First-principles data

crystal  symmetry  method  bulk modulus [GPa]
Ga3 N2 Nb6  P-31m  DFT (r2SCAN)  183
Hf4Ta2GaC5  P63/mmc  DFT (r2SCAN)  229
Cu1 Hf5 Sn3  P6_3/mcm  r2SCAN+rVV10  131
Ba4 O12 Pb1 Ti3  Pm  DFT (PBEsol)  126